According to DFT (PBEsol), the cadmium zinc selenide Cd5Zn2Se7 (R3m) has a directional harmonic mean hole mass ⟨1/mh*⟩⁻¹ of 0.169 m_0.
According to r2SCAN meta-GGA, the barium strontium calcium oxide Ba3Sr2CaO6 (C2) has a directional harmonic mean hole mass ⟨1/mh*⟩⁻¹ of 2.083 m_0.
At the rVV10 level, C17H10N5O8Se4 (P-1) (lattice fixed to that of C17H10N5O8S4) shows a directional harmonic mean hole mass ⟨1/mh*⟩⁻¹ of 1.934 m_0, a shear modulus (VRH average) of 6.70 GPa, a modulus of elasticity (Hill average) of 17.98 GPa and a Poisson's ratio νH in the Hill approximation of 0.341.
At the WC level, SnZn5S3TeSe2 (Cm) shows a directional harmonic mean hole mass ⟨1/mh*⟩⁻¹ of 0.385 m_0.
According to r2SCAN+rVV10, the indium gallium aluminum selenide InGaAl4Se6 (Cm) ([010]–[001] shear strain: +1.12%) has a directional harmonic mean hole mass ⟨1/mh*⟩⁻¹ of 1.353 m_0.
According to WC, aluminium nitride (AlN) (Fm-3m) (+1.5% strain along [001], no Poisson relaxation) has a directional harmonic mean hole mass ⟨1/mh*⟩⁻¹ of 0.627 m_0.
At the r2SCAN+D3(BJ) level, C8H8OSe2 (P-1) shows a directional harmonic mean hole mass ⟨1/mh*⟩⁻¹ of 2.228 m_0.
According to r2SCAN meta-GGA, Bi2AlS4Cl (C2/m) (at p = 1.5 GPa) has a directional harmonic mean hole mass ⟨1/mh*⟩⁻¹ of 0.613 m_0.
At the DFT (PBEsol) level, the calcium zinc oxide CaZn2O3 (P3m1) (at p = 3 GPa) (remark: doubtful) shows a directional harmonic mean hole mass ⟨1/mh*⟩⁻¹ of 1.170 m_0.
According to rVV10, C7H8N4Te (P2_1) (biaxially strained by -3% in the (010) plane) (remark: doubtful) has a directional harmonic mean hole mass ⟨1/mh*⟩⁻¹ of 2.799 m_0.
According to DFT-LDA, C6H4F8N2O6 (P-1) (at 0.5 GPa) (remark: doubtful) has a directional harmonic mean hole mass ⟨1/mh*⟩⁻¹ of 7.891 m_0.
At the PBEsol+D3(BJ) level, ordered Cs0.5K0.25Rb0.25Mg0.5Cd0.5Sb (Fmm2) (remark: doubtful: the gap is so narrow that the bands may be inverted) shows a directional harmonic mean hole mass ⟨1/mh*⟩⁻¹ of 0.378 m_0.
According to r2SCAN meta-GGA, magnesium dicarbide (MgC2) (P4_2/mnm) (biaxially strained by +1.5% in the (110) plane) has a directional harmonic mean hole mass ⟨1/mh*⟩⁻¹ of 1.514 m_0, a strain energy per atom of 3.332 meV atom⁻¹ and a ⟨σ∥⟩ (tension positive) of 2.788 GPa.
According to DFT (PBEsol), Rb2CdGeSe4 (C2) (remark: doubtful) has a directional harmonic mean hole mass ⟨1/mh*⟩⁻¹ of 0.969 m_0.
According to r2SCAN meta-GGA, the francium silver bromide Fr4AgBr3 (Cmmm) (remark: doubtful) has a directional harmonic mean hole mass ⟨1/mh*⟩⁻¹ of 1.664 m_0.
According to rVV10, InAl3STe5 (Cm) (at 3 GPa) has a directional harmonic mean hole mass ⟨1/mh*⟩⁻¹ of 0.658 m_0.
According to WC, oxovanadium(V) phosphate (VPO5) (P4_2/mbc) (remark: doubtful) has a directional harmonic mean hole mass ⟨1/mh*⟩⁻¹ of 6.022 m_0.
At the r2SCAN meta-GGA level, the scandium silver gallium sulfide ScAg2GaS4 (C2) (C2 atomic arrangement) shows a directional harmonic mean hole mass ⟨1/mh*⟩⁻¹ of 1.508 m_0 and a total-energy difference E − E(ordered I-4) of 2.298 meV atom⁻¹.
At the rev-vdW-DF2 level, anorpiment (arsenious sulfide) (P-1) (at p = 2 GPa) shows a directional harmonic mean hole mass ⟨1/mh*⟩⁻¹ of 1.061 m_0 and a median energy of optical excitations of 4.217 eV.
According to LAK, rhombohedral caesium lead fluoride has a directional harmonic mean hole mass ⟨1/mh*⟩⁻¹ of 0.733 m_0.
At the DFT (PBEsol) level, CdPb4S5 (I4/mmm) (on the lattice of CdPb4Se5) shows a directional harmonic mean hole mass ⟨1/mh*⟩⁻¹ of 0.257 m_0.
At the rVV10 level, C10H24P2O4 (C2/m) (remark: doubtful) shows a directional harmonic mean hole mass ⟨1/mh*⟩⁻¹ of 3.119 m_0.
At the rev-vdW-DF2 level, silver(I) cyanide (AgCN) (R3m) (biaxially strained by +0.5% in the (11-20) plane) shows a directional harmonic mean hole mass ⟨1/mh*⟩⁻¹ of 1.509 m_0, a strain energy per atom of 0.541 meV atom⁻¹ and a ⟨σ∥⟩ (tension positive) of 1.012 GPa.
At the r2SCAN+D3(BJ) level, the scandium gallium chloride ScGaCl6 (C2) shows a directional harmonic mean hole mass ⟨1/mh*⟩⁻¹ of 1.662 m_0 and a median energy of optical excitations of 9.195 eV.